Simulation summary

At the r2SCAN+rVV10 level, a top Zr atom (originally bonded to 6 F; already out on the surface, 6.4 Å from its lattice site) carrying 4 OiPr (the surface has 4 F fewer) on fluorinated monoclinic ZrO2(-111), with 18.0 F per nm² (in a rebuilt form of the surface, 1.33 nm² cell) (remark: includes a rearrangement of the surface; the surface has many rebuilt forms, and lower ones may exist; the surface is metastable, as it has a lower form) shows a Bader atomic charge of Zr of 2.64 e, a Q$_{Bader}$(ligands, total) of -2.32 e, a distance the Zr atom is displaced outwards of -0.57 Å, a minimum bond length of the Zr atom to the surface of 2.23 Å and a N$_b$(Zr–surface), remaining of 2. According to r2SCAN+rVV10, a top Zr atom (originally bonded to 6 F) carrying 3 H (the surface has 3 F fewer) on β-ZrF$_4$(-111) slab (lateral cell area of 1.80 nm²) has a Bader atomic charge of Zr of 2.61 e, a Q$_{Bader}$(ligands, total) of -1.47 e, a distance the Zr atom is displaced outwards of -0.06 Å, a minimum bond length of the Zr atom to the surface of 2.08 Å and a N$_b$(Zr–surface), remaining of 3.